Simulation summary

ωB97M-V/SMD//B3LYP-D4 gives the third transition state in the aqueous cleavage of the Si-O bond of SiF-O at a corner of the prism Si6O9, on the edge between its two triangles, whose other corners bear H (a cluster model of SiO2) by H3PO4 (3 further explicit waters, etchant at 1 mol/L, associative path; at this point: H transfer) a Wiberg bond index of the Si–O bond to the leaving group of 0.42, a charge of the central Si in Knizia's intrinsic atomic orbital scheme of 1.86 e and an IAO charge q(O) of the leaving atom of -0.88 e.
ωB97M-V/SMD//B3LYP-D4 gives the third intermediate of the wet etch of SiO2 by aqueous OH⁻, for cleavage of the Si-O bond of the cluster SiF3-OSi(OH)3 (6 further explicit waters, etchant at 1 mol/L, associative path; at this point: adduct) a Wiberg bond index of the Si–O bond to the leaving group of 0.58, a charge of the central Si in Knizia's intrinsic atomic orbital scheme of 1.93 e and an IAO charge q(O) of the leaving atom of -1.04 e.